Calculated properties

1. CH3C(O)2CHC(CH3)O* dissociation to acac* and O* on Ru(10-15), acac: acetylacetonate: rev-vdW-DF2 C-O bond length in the transition state (breaking bond) 1.90 angstrom, imaginary frequency of the transition state (magnitude, rigid slab) 292 1/cm, net adsorbate charge at the transition state from Bader analysis -1.49 e, ΔE_ZPE‡ for the forward reaction -0.07 eV
2. bond scission of adsorbed CH2C(O)CHNCH2O that gives CH2NCHC(CH2)O* and O* on copper (111): rev-vdW-DF2 C-O bond length in the transition state (breaking bond) 1.92 angstrom, imaginary frequency of the transition state (magnitude, rigid slab) 361 1/cm, net adsorbate charge at the transition state from Bader analysis -1.54 e, ΔE_ZPE‡ for the forward reaction -0.09 eV
3. decomposition of surface-bound CO into carbon and O adatoms on Ir(111): rev-vdW-DF2 C-O bond length in the transition state (breaking bond) 1.82 angstrom, imaginary frequency of the transition state (magnitude, rigid slab) 471 1/cm, net adsorbate charge at the transition state from Bader analysis -0.90 e, ΔE_ZPE‡ for the forward reaction -0.08 eV
4. bond scission of adsorbed HCHO that gives CH2* and O* on rhodium (211): rev-vdW-DF2 C-O bond length in the transition state (breaking bond) 1.97 angstrom, imaginary frequency of the transition state (magnitude, rigid slab) 480 1/cm, net adsorbate charge at the transition state from Bader analysis -0.72 e, ΔE_ZPE‡ for the forward reaction -0.06 eV
5. reaction cyclo[C(CH2CH3)(O)CHCHCHCHCH]* → PhEt* + O* on Mo(110), PhEt: ethylbenzene: rev-vdW-DF2 C-O bond length in the transition state (breaking bond) 1.72 angstrom, imaginary frequency of the transition state (magnitude, rigid slab) 304 1/cm, net adsorbate charge at the transition state from Bader analysis -1.80 e, ΔE_ZPE‡ for the forward reaction -0.04 eV